DFT results

MgCaAsO4F (space group C2/c), Bi(Ca), 1 in 4; r2SCAN+rVV10; calculated largest spacing between adjacent energy levels near the Fermi level: 3.422 eV; calculated HOMO-LUMO energy gap ΔEHL: 1.405 eV
Ag2Cu3Al2 (space group P3m1); HSE06; density of electronic states g(E) within roughly 0.4 eV on either side of the Fermi level: 0.202 states/eV per atom
RhBi2 (space group P21/c), (010) surface, 10.2 Å film; HSE06; calculated energy gap: 0.0 eV; vs observed: bulk RhBi2 (phase not stated): band gap = 0 eV (a metal, no gap)
Pd2TeSe6 (0001) surface (space group P-31m), 4.8 Å film; MVS; E_vac − E_VBM: 5.6 eV